Simulation summary

Formula, Symmetry, Case, Method, Remark, Result
Cd1 Ru2 Y3, "P4/mmm, #123", -, PET-OMat-S (machine-learned potential), -, second-order elastic constant C44 28.57 GPa; polycrystalline Poisson's ratio ν (Hill average) 0.321; longitudinal wave velocity of the polycrystalline aggregate 3.962 km/s; vt (polycrystal) 2.036 km/s; Debye temperature ΘD from the average sound velocity 241.7 K
Al2 Cu1 Ti1, "P4/mmm, #123", -, PET-OMat-S (machine-learned potential), -, bulk modulus K 114 GPa
Ca1 La1 P4 Ru4, "Cmmm, #65", -, r²SCAN+SOC, -, volume per atom 17.3 Å^3/atom
Cd2 S2 Te3 Zn3, "R3m, #160", "(0001) biaxial strain, ε = +2.4%", Stillinger-Weber (force field), without LO-TO splitting, highest-frequency Γ mode without LO–TO splitting 408 cm⁻¹
B2 O6 Si1 Zn1, "R-3, #148", -, r²SCAN, without LO-TO splitting, highest-frequency Γ mode without LO–TO splitting 1264 cm⁻¹
In1 La1 Te2, "R3m, #160", +2% [11-20] uniaxial strain, HSE06, -, calculated band-gap energy 1.01 eV
ordered Sn0.75Ge0.25S, "Pm, #6", -, LDA, -, bulk modulus K 44 GPa
Al2 Ga1 In1 Sb4, "Cm, #8", -, r²SCAN, -, formation energy per atom -0.24 eV per atom
Ca3La3AsP2S3, Cm, -, PBEsol, doubtful, electron effective mass m* 0.31 m_e
Co2RhNi3Mg6, Immm, -, PBEsol, -, softest optical mode frequency at q = 0 (negative if unstable) 71.93 cm⁻¹
Cd1 Pb3 S2 Se2, "R3m, #160", "under uniaxial strain of -4.5% in the [11-20] direction, other dimensions fixed", PBEsol, -, softest optical mode frequency at q = 0 (negative if unstable) 43.04 cm⁻¹
As2 Ca1 Ni1 V1, "I-4m2, #119", in the SrVNiAs2 lattice, PBEsol+DMFT, -, calculated band-gap energy 0.00 eV
Mg4 N6 Nb1 P1, "Cm, #8", -, r²SCAN, -, avg. NN distance at the Nb site (4 neighbors) 1.944 Å
Ag2 Ge1 Mg1 S4, "I-42m, #121", -, vdW-DF3-opt1, -, formation energy per atom -0.61 eV per atom
TiAl3-type Pd3In, "I4/mmm, #139", "(110) biaxial strain, ε = +2%", PBEsol, -, softest optical mode frequency at q = 0 (negative if unstable) 129.8 cm⁻¹
Al1 As6 In6 Sb1, "R3m, #160", -, PBEsol, -, formation energy per atom -0.19 eV per atom
NiAs-type SnCu, -, -, PBEsol, -, formation energy per atom -0.07 eV per atom
Al1 Bi2 Ga3 P2, "P3m1, #156", -, PBEsol, without LO-TO splitting, highest-frequency Γ mode without LO–TO splitting 362 cm⁻¹
Ag1 Cu1 Zr1, "P4/nmm, #129", -, PBEsol, -, intrinsic resistivity at 300 K 24.9 micro-ohm cm
Ga1 In1 P1 Sb1, "Pmm2, #25", -, PET-OMat-S (machine-learned potential), -, average κL at 300 K 13.32 W/m-K; average lattice thermal conductivity of the isotopically pure crystal at 300 K 13.50 W/m-K
Co4 Fe6 Ni1 Pd1, "C2/m, #12", -, r²SCAN, doubtful: it relaxed to a cell whose proportions differ from the given one's by over 8%, volume per atom 11.9 Å^3/atom
Nb1 V1, "Fd-3m, #227", in the TaNb lattice, HSE06, doubtful, maximum spin magnetic moment on a single atom 2.266 μB
Pd1 Pt1 Se2, "Pmmm, #47", -, LAK, doubtful: it includes the strain energy of another functional's geometry, formation energy per atom -0.44 eV per atom
Br4 Cl2 Hf1 In2, "C2/m, #12", -, r²SCAN, without LO-TO splitting, highest-frequency Γ mode without LO–TO splitting 299 cm⁻¹
Al4 Sc1 Y1, "F-43m, #216", -, HISS, -, polycrystalline Poisson's ratio ν (Hill average) 0.189; longitudinal wave velocity of the polycrystalline aggregate 7.292 km/s; vt (polycrystal) 4.515 km/s; Debye temperature ΘD from the average sound velocity 554.5 K
Ba2 Cu1 Zn1, "R3m, #160", at a pressure of 3 GPa, r²SCAN, -, calculated band-gap energy 0.00 eV
ScHOSe, P21/m, -, PBEsol, -, vt (polycrystal) 2.634 km/s; Debye temperature ΘD from the average sound velocity 365.5 K
Al2 B1 P2 Sb1, "P3m1, #156", -, PET-MAD-S 1.6 (machine-learned potential), -, bulk modulus K 84 GPa
MgZnO2, P63mc, at 1.5 GPa, r²SCAN, -, relative change in volume ΔV/V0 -1.024 %
Al3 Ti2 W1, "Cmmm, #65", -, r²SCAN, -, electron-phonon coupling constant λ 0.411; electronic mean free path ℓ at 300 K 5.685 nm
Cd2 Rh3 Sb1, "P-3m1, #164", in the Rh3Zn2Sb lattice, r²SCAN, without LO-TO splitting, highest-frequency Γ mode without LO–TO splitting 253 cm⁻¹
K2 O4 W1, "Fd-3m, #227", -, r²SCAN, -, electron effective mass m* 0.57 m_e